Computed values

r²SCAN ΔSCF on r²SCAN+rVV10 geometries predicts that an F atom (bonded to Si, and to Hf of the surface; F-Si 1.69 Å, F-surface Hf 2.34 Å; one of 2 alike) of intact adsorbed SiF4 on clean (001)-oriented monoclinic HfO$_{2}$ surface (surface coverage 0.95 nm⁻²) (remark: its lab check passed, but had no case like this; the surface is metastable, as it has a lower form; at best metastable, as a reacted form is lower; a bond of the surface opens) has a F 1s core-level binding energy (CLBE, from the surface's pre-adsorption vacuum level, aligned to one measured peak) of 692.06 eV.